Computed values

Ga1 Ni1 Y1 (Pnma) (r²SCAN geometry, b < a < c setting) was studied in r²SCAN with spin–orbit coupling + Boltzmann transport with a constant mean free path (remark: not checked against measurements), where its orbital magnetoresistance with the field perpendicular to the current (three-axis average, field × mean free path = 100 T nm) equals 3.0 %, its orbital magnetoresistance with the field perpendicular to the current (three-axis average, field × mean free path = 1000 T nm) equals 60 %, its orbital LMR at B × MFP = 100 T nm (mean of three axes) equals 1.2 % and its orbital LMR at B × MFP = 1000 T nm (mean of three axes) equals 22 %.

sodium (Na) (P6₃/mmc) (r2SCAN-optimized geometry) was studied in PBEsol + Boltzmann transport with a constant mean free path (remark: not checked against measurements), where its orbital magnetoresistance with the field perpendicular to the current (three-axis average, field × mean free path = 100 T nm) equals 0.00 %, its orbital magnetoresistance with the field perpendicular to the current (three-axis average, field × mean free path = 1000 T nm) equals 0.00 %, its orbital LMR at B × MFP = 100 T nm (mean of three axes) equals 0.00 % and its orbital LMR at B × MFP = 1000 T nm (mean of three axes) equals 0.00 %.

ThCr2Si2-type SrPd₂Sb₂ (I4/mmm) (r2SCAN-optimized geometry) was studied in PBEsol + Boltzmann transport with a constant mean free path (remark: not checked against measurements), where its orbital magnetoresistance with the field perpendicular to the current (three-axis average, field × mean free path = 100 T nm) equals 0.84 %, its orbital magnetoresistance with the field perpendicular to the current (three-axis average, field × mean free path = 1000 T nm) equals 24 %, its orbital LMR at B × MFP = 100 T nm (mean of three axes) equals 0.23 % and its orbital LMR at B × MFP = 1000 T nm (mean of three axes) equals 7.9 %.

Within PBEsol + Boltzmann transport with a constant mean free path, Bi1 Pd1 (Cmc2₁) (r²SCAN geometry, b < a < c setting) (remark: not checked against measurements) is found to have an orbital magnetoresistance with the field perpendicular to the current (three-axis average, field × mean free path = 100 T nm) of 2.6 %, an orbital magnetoresistance with the field perpendicular to the current (three-axis average, field × mean free path = 1000 T nm) of 54 %, an orbital LMR at B × MFP = 100 T nm (mean of three axes) of 1.1 % and an orbital LMR at B × MFP = 1000 T nm (mean of three axes) of 17 %.

Within r²SCAN with spin–orbit coupling + Boltzmann transport with a constant mean free path, Ba1 Cd2 (Imma) (r²SCAN geometry, a < b < c setting) (remark: not checked against measurements) is found to have an orbital magnetoresistance with the field perpendicular to the current (three-axis average, field × mean free path = 100 T nm) of 4.1 %, an orbital magnetoresistance with the field perpendicular to the current (three-axis average, field × mean free path = 1000 T nm) of 88 %, an orbital LMR at B × MFP = 100 T nm (mean of three axes) of 1.9 % and an orbital LMR at B × MFP = 1000 T nm (mean of three axes) of 27 %.

Within LAK + Boltzmann transport with a constant mean free path, YAlSi (Cmcm) (r2SCAN structure, axes a < c < b) (remark: not checked against measurements) is found to have an orbital magnetoresistance with the field perpendicular to the current (three-axis average, field × mean free path = 100 T nm) of 1.3 %, an orbital magnetoresistance with the field perpendicular to the current (three-axis average, field × mean free path = 1000 T nm) of 38 %, an orbital LMR at B × MFP = 100 T nm (mean of three axes) of 0.45 % and an orbital LMR at B × MFP = 1000 T nm (mean of three axes) of 15 %.

Hg1 Pd5 Se1 (P4/mmm) (r2SCAN-optimized geometry) was studied in r²SCAN + Boltzmann transport with a constant mean free path (remark: not checked against measurements), where its orbital magnetoresistance with the field perpendicular to the current (three-axis average, field × mean free path = 100 T nm) equals 2.3 %, its orbital magnetoresistance with the field perpendicular to the current (three-axis average, field × mean free path = 1000 T nm) equals 48 %, its orbital LMR at B × MFP = 100 T nm (mean of three axes) equals 0.66 % and its orbital LMR at B × MFP = 1000 T nm (mean of three axes) equals 15 %.

cementite-type Pd₃P (r²SCAN geometry, c < a < b setting) was studied in LAK + Boltzmann transport with a constant mean free path (remark: not checked against measurements), where its orbital magnetoresistance with the field perpendicular to the current (three-axis average, field × mean free path = 100 T nm) equals 2.0 %, its orbital magnetoresistance with the field perpendicular to the current (three-axis average, field × mean free path = 1000 T nm) equals 46 %, its orbital LMR at B × MFP = 100 T nm (mean of three axes) equals 1.0 % and its orbital LMR at B × MFP = 1000 T nm (mean of three axes) equals 19 %.

Within PBEsol + Boltzmann transport with a constant mean free path, β-Mn-type Mo₃Re₂C (r2SCAN-optimized geometry) (remark: not checked against measurements) is found to have an orbital magnetoresistance with the field perpendicular to the current (three-axis average, field × mean free path = 100 T nm) of 4.7 %, an orbital magnetoresistance with the field perpendicular to the current (three-axis average, field × mean free path = 1000 T nm) of 95 %, an orbital LMR at B × MFP = 100 T nm (mean of three axes) of 2.7 % and an orbital LMR at B × MFP = 1000 T nm (mean of three axes) of 35 %.

Ga1 Pt1 Zr1 (P6̄2c) (r2SCAN-optimized geometry) was studied in HSE06 + Boltzmann transport with a constant mean free path (remark: not checked against measurements), where its orbital magnetoresistance with the field perpendicular to the current (three-axis average, field × mean free path = 100 T nm) equals 1.7 %, its orbital magnetoresistance with the field perpendicular to the current (three-axis average, field × mean free path = 1000 T nm) equals 57 %, its orbital LMR at B × MFP = 100 T nm (mean of three axes) equals 0.58 % and its orbital LMR at B × MFP = 1000 T nm (mean of three axes) equals 15 %.

Ag2 La1 (Imma) (r²SCAN geometry, a < b < c setting) was studied in LAK + Boltzmann transport with a constant mean free path (remark: not checked against measurements), where its orbital magnetoresistance with the field perpendicular to the current (three-axis average, field × mean free path = 100 T nm) equals 2.6 %, its orbital magnetoresistance with the field perpendicular to the current (three-axis average, field × mean free path = 1000 T nm) equals 67 %, its orbital LMR at B × MFP = 100 T nm (mean of three axes) equals 0.90 % and its orbital LMR at B × MFP = 1000 T nm (mean of three axes) equals 19 %.

Within r²SCAN + Boltzmann transport with a constant mean free path, Cu2 Hg1 Sn1 Te4 (I4̄2m) (r2SCAN-optimized geometry) (remark: not checked against measurements; without dispersion, so weakly bound layers or chains may lie too far apart; its Fermi surface is small, so slight doping could change this greatly; it has a gap, or nearly one, in some functional, so may be no metal) is found to have an orbital magnetoresistance with the field perpendicular to the current (three-axis average, field × mean free path = 100 T nm) of 7.4 %, an orbital magnetoresistance with the field perpendicular to the current (three-axis average, field × mean free path = 1000 T nm) of 330 %, an orbital LMR at B × MFP = 100 T nm (mean of three axes) of 1.8 % and an orbital LMR at B × MFP = 1000 T nm (mean of three axes) of 11 %.

Within HSE06 + Boltzmann transport with a constant mean free path, Pd1 Si1 Zr1 (Pnma) (r²SCAN geometry, b < a < c setting) (remark: not checked against measurements; its Fermi surface is small, so slight doping could change this greatly) is found to have an orbital magnetoresistance with the field perpendicular to the current (three-axis average, field × mean free path = 100 T nm) of 5.4 %, an orbital magnetoresistance with the field perpendicular to the current (three-axis average, field × mean free path = 1000 T nm) of 170 %, an orbital LMR at B × MFP = 100 T nm (mean of three axes) of 1.0 % and an orbital LMR at B × MFP = 1000 T nm (mean of three axes) of 14 %.

Within PBEsol + Boltzmann transport with a constant mean free path, nickel digermanide (NiGe₂) (Cmce) (crystal structure from r²SCAN, lattice constants ordered c < b < a) (remark: not checked against measurements) is found to have an orbital magnetoresistance with the field perpendicular to the current (three-axis average, field × mean free path = 100 T nm) of 2.4 %, an orbital magnetoresistance with the field perpendicular to the current (three-axis average, field × mean free path = 1000 T nm) of 59 %, an orbital LMR at B × MFP = 100 T nm (mean of three axes) of 0.94 % and an orbital LMR at B × MFP = 1000 T nm (mean of three axes) of 17 %.

Be12 Nb1 (I4/mmm) (r2SCAN-optimized geometry) was studied in r²SCAN with spin–orbit coupling + Boltzmann transport with a constant mean free path (remark: not checked against measurements), where its orbital magnetoresistance with the field perpendicular to the current (three-axis average, field × mean free path = 100 T nm) equals 2.3 %, its orbital magnetoresistance with the field perpendicular to the current (three-axis average, field × mean free path = 1000 T nm) equals 49 %, its orbital LMR at B × MFP = 100 T nm (mean of three axes) equals 1.1 % and its orbital LMR at B × MFP = 1000 T nm (mean of three axes) equals 24 %.

Within r²SCAN + Boltzmann transport with a constant mean free path, δ′-Al₃Li (Pm3̄m) (r2SCAN-optimized geometry) (remark: not checked against measurements) is found to have an orbital magnetoresistance with the field perpendicular to the current (three-axis average, field × mean free path = 100 T nm) of 0.66 %, an orbital magnetoresistance with the field perpendicular to the current (three-axis average, field × mean free path = 1000 T nm) of 26 %, an orbital LMR at B × MFP = 100 T nm (mean of three axes) of 0.22 % and an orbital LMR at B × MFP = 1000 T nm (mean of three axes) of 7.2 %.

Within HSE06 + Boltzmann transport with a constant mean free path, Ca1 Ge1 Zn1 (P6₃/mmc) (r2SCAN-optimized geometry) (remark: not checked against measurements; its Fermi surface is small, so slight doping could change this greatly) is found to have an orbital magnetoresistance with the field perpendicular to the current (three-axis average, field × mean free path = 100 T nm) of 3.9 %, an orbital magnetoresistance with the field perpendicular to the current (three-axis average, field × mean free path = 1000 T nm) of 220 %, an orbital LMR at B × MFP = 100 T nm (mean of three axes) of 0.27 % and an orbital LMR at B × MFP = 1000 T nm (mean of three axes) of 3.5 %.

beta-MoNi₄ (r2SCAN-optimized geometry) was studied in r²SCAN + Boltzmann transport with a constant mean free path (remark: not checked against measurements), where its orbital magnetoresistance with the field perpendicular to the current (three-axis average, field × mean free path = 100 T nm) equals 1.1 %, its orbital magnetoresistance with the field perpendicular to the current (three-axis average, field × mean free path = 1000 T nm) equals 33 %, its orbital LMR at B × MFP = 100 T nm (mean of three axes) equals 0.63 % and its orbital LMR at B × MFP = 1000 T nm (mean of three axes) equals 22 %.

Hg1 Pb1 Sr1 (P6₃mc) (r2SCAN-optimized geometry) was studied in r²SCAN + Boltzmann transport with a constant mean free path (remark: not checked against measurements), where its orbital magnetoresistance with the field perpendicular to the current (three-axis average, field × mean free path = 100 T nm) equals 6.4 %, its orbital magnetoresistance with the field perpendicular to the current (three-axis average, field × mean free path = 1000 T nm) equals 170 %, its orbital LMR at B × MFP = 100 T nm (mean of three axes) equals 1.9 % and its orbital LMR at B × MFP = 1000 T nm (mean of three axes) equals 22 %.

Within r²SCAN + Boltzmann transport with a constant mean free path, Ta2 Te3 (C2/m) (r2SCAN-relaxed structure, b < c < a) (remark: not checked against measurements; without dispersion, so weakly bound layers or chains may lie too far apart) is found to have an orbital magnetoresistance with the field perpendicular to the current (three-axis average, field × mean free path = 100 T nm) of 1.5 %, an orbital magnetoresistance with the field perpendicular to the current (three-axis average, field × mean free path = 1000 T nm) of 51 %, an orbital LMR at B × MFP = 100 T nm (mean of three axes) of 0.69 % and an orbital LMR at B × MFP = 1000 T nm (mean of three axes) of 19 %.

Ca1 P1 Pt1 (Pmc2₁) (r²SCAN meta-GGA geometry, axes labelled b, c, a from longest to shortest) was studied in r²SCAN with spin–orbit coupling + Boltzmann transport with a constant mean free path (remark: not checked against measurements; its Fermi surface is small, so slight doping could change this greatly; it has a gap, or nearly one, in some functional, so may be no metal), where its orbital magnetoresistance with the field perpendicular to the current (three-axis average, field × mean free path = 100 T nm) equals 1.5 %, its orbital magnetoresistance with the field perpendicular to the current (three-axis average, field × mean free path = 1000 T nm) equals 100 %, its orbital LMR at B × MFP = 100 T nm (mean of three axes) equals 0.039 % and its orbital LMR at B × MFP = 1000 T nm (mean of three axes) equals 0.56 %.

Hf1 Pt1 Si1 (Pnma) (r²SCAN geometry, b < a < c setting) was studied in r²SCAN with spin–orbit coupling + Boltzmann transport with a constant mean free path (remark: not checked against measurements; its Fermi surface is small, so slight doping could change this greatly), where its orbital magnetoresistance with the field perpendicular to the current (three-axis average, field × mean free path = 100 T nm) equals 6.1 %, its orbital magnetoresistance with the field perpendicular to the current (three-axis average, field × mean free path = 1000 T nm) equals 190 %, its orbital LMR at B × MFP = 100 T nm (mean of three axes) equals 0.97 % and its orbital LMR at B × MFP = 1000 T nm (mean of three axes) equals 10 %.

Within r²SCAN with spin–orbit coupling + Boltzmann transport with a constant mean free path, Lu1 P1 Pt1 (P6̄m2) (r2SCAN-optimized geometry) (remark: not checked against measurements; the lattice has imaginary phonons at 295 K in one or more functionals) is found to have an orbital magnetoresistance with the field perpendicular to the current (three-axis average, field × mean free path = 100 T nm) of 0.87 %, an orbital magnetoresistance with the field perpendicular to the current (three-axis average, field × mean free path = 1000 T nm) of 16 %, an orbital LMR at B × MFP = 100 T nm (mean of three axes) of 0.091 % and an orbital LMR at B × MFP = 1000 T nm (mean of three axes) of 3.0 %.

MoSi2-type Au2Al (I4/mmm) (r2SCAN structure) was studied in LAK + Boltzmann transport with a constant mean free path (remark: not checked against measurements; the lattice has imaginary phonons at 295 K in one or more functionals), where its orbital magnetoresistance with the field perpendicular to the current (three-axis average, field × mean free path = 100 T nm) equals 0.55 %, its orbital magnetoresistance with the field perpendicular to the current (three-axis average, field × mean free path = 1000 T nm) equals 24 %, its orbital LMR at B × MFP = 100 T nm (mean of three axes) equals 0.33 % and its orbital LMR at B × MFP = 1000 T nm (mean of three axes) equals 16 %.